Calculations on Fe_Ru in Ti6RuCo3Cu2 (P4mm, no. 99) (1 in 4) with PET-OMat-S (machine-learned potential) yield an energy of substitution of 0.6 eV.

With r2SCAN-L, we obtain for Nb substituting for Sc (3-fold site) in Sc3C2Sb (P63/mmc) (1 in 18) (remark: doubtful: it includes the strain energy of another functional's geometry) an energy of substitution of -1.2 eV.

With HSE06 hybrid DFT, we obtain for S substituting for N (site 2 of 2) in orthorhombic ZnSiN2 (Pna21) (1 in 16) (remark: doubtful: it includes the strain energy of another functional's geometry) an energy of substitution of 4.1 eV.

With MS0, we obtain for Sb substituting for As (next to 4 Y and 2 Zr) in Y3ZrAs4 (Cmmm) (1 in 16) (remark: doubtful: it includes the strain energy of another functional's geometry) an energy of substitution of 1.1 eV.

With rVV10, we obtain for Be_Ge in chalcopyrite-type ZnGeP2 (1 in 10) (remark: doubtful: it includes the strain energy of another functional's geometry) an energy of substitution of 0.8 eV.

With SOGGA, we obtain for Br_Se (site 2 of 2) in Pb6SSe2Te3 (P3m1, no. 156) (1 in 8) (remark: doubtful: it includes the strain energy of another functional's geometry) an energy of substitution of -0.3 eV.

With r2SCAN meta-GGA, we obtain for Bi_Cu in L12 PtCu3 (1 in 24) an energy of substitution of 0.9 eV.

With r2SCAN meta-GGA, we obtain for Ni_Rh (14-fold site) in Mg5Rh4Bi (P4/mmm, no. 123) (1 in 16) an energy of substitution of 0.6 eV.

With HSE06 hybrid DFT, we obtain for Ni_Rh in Sr2Rh2Ga3 (C2/m, no. 12) (1 in 8) an energy of substitution of 1.0 eV.

Calculations on Li_Cu (next to 4 Ag and 8 Al) in AgCu3Al12 (Fmmm, no. 69) (1 in 6) with r2SCAN meta-GGA yield an energy of substitution of -0.1 eV.

With HSE06 hybrid DFT, we obtain for Cs_Rb in RbCaH2F (P4/mmm, no. 123) (1 in 6) (remark: doubtful: it includes the strain energy of another functional's geometry) an energy of substitution of 0.0 eV.

With r2SCAN meta-GGA, we obtain for Zr_Hf in Hf2S (P-3m1, no. 164) (1 in 18) an energy of substitution of -0.2 eV.

With r2SCAN meta-GGA, we obtain for Zn_Co in Co8PdS8 (I4/mmm, no. 139) (1 in 16) an energy of substitution of 0.9 eV.

With MS0, we obtain for Sb_P in Cu2PS4 (I-42m, no. 121) (1 in 8) (remark: doubtful: it includes the strain energy of another functional's geometry) an energy of substitution of 1.2 eV.

With PET-OMat-S (machine-learned potential), we obtain for Ga_Zn in La2ZnPtO6 (C2/m, no. 12) (1 in 4) an energy of substitution of -0.5 eV.

Calculations on As substituting for Te (next to 2 Cd and 2 Hg) in Cd5Hg3Se6Te2 (P1) (1 in 4) with HSE06 hybrid DFT yield an energy of substitution of 1.6 eV.